{"compound": "Mg2LaAu4Zn", "space_group": "R-3m", "system": "(10-10) surface, 5.2 Å film", "method": "DFT (r2SCAN)", "surface energy σ [J m-2]": 0.95}
{"compound": "Zr4CoPd(110) surface", "space_group": "P4/mcc", "system": "film 9.1 angstroms in thickness", "method": "DFT (PBEsol)", "surface energy σ [J m-2]": 1.74}
{"compound": "Ru4FeGa5(110) surface", "space_group": "P4/mmm", "system": "film 4.2 angstroms in thickness", "method": "hybrid DFT (HSE06)", "remark": "doubtful: it includes the strain energy of another functional's geometry", "surface energy σ [J m-2]": 1.69}
{"compound": "K2PbSn2Se4", "space_group": "C2/m", "system": "(010) surface, 8.3 Å film", "method": "DFT (r2SCAN)", "surface energy σ [J m-2]": 0.23}
{"compound": "Mg2Sn2GeO8(100) surface", "space_group": "C2/m", "system": "film 15.0 angstroms in thickness", "method": "vdW-DF3-opt1", "remark": "doubtful: it includes the strain energy of another functional's geometry", "surface energy σ [J m-2]": 0.97}
{"compound": "PdAuBi6(11-20) surface", "space_group": "R-3", "system": "film 3.5 angstroms in thickness", "method": "r2SCAN+SOC", "surface energy σ [J m-2]": 0.36}
{"compound": "Sr2OTe(110) surface", "space_group": "Cmcm", "system": "film 16.2 angstroms in thickness", "method": "vdW-DF-cx", "remark": "doubtful: it includes the strain energy of another functional's geometry", "surface energy σ [J m-2]": 0.79}
{"compound": "PtAg3(100) surface", "space_group": "I4/mmm", "system": "film 8.1 angstroms in thickness", "method": "hybrid DFT (HSE06)", "remark": "doubtful: it includes the strain energy of another functional's geometry", "surface energy σ [J m-2]": 1.06}